Computed values

TiMoCu (P4/nmm) (+1.5% biaxial strain in the (100) plane) was studied in r²SCAN, where its electron-phonon resistivity at 300 K equals 13.5 micro-ohm cm.

CuMn2InS4 (I-42m) (on the lattice of CuMn2InSe4) was studied in GGA-PBEsol (remark: without LO-TO splitting), where its highest-frequency Γ mode without LO–TO splitting equals 258 cm^-1.

Within HSE, Zn4ScBa (Pmmm) is found to have a N(E) within ~0.2 eV of EF of 0.545 states/eV per atom, a modulus of rigidity (Hill average) of 24.46 GPa, an E_VRH of 61.56 GPa, a VRH Poisson's ratio of 0.258, a speed of sound (longitudinal, polycrystalline) of 3.677 km s⁻¹ and a polycrystalline shear wave velocity of 2.099 km s⁻¹.

VTiHfN3 (P3m1) (biaxially strained by -1.6% in the (0001) plane) was studied in PET-OMat-S (machine-learned potential) (remark: without LO-TO splitting), where its highest-frequency Γ mode without LO–TO splitting equals 568 cm^-1.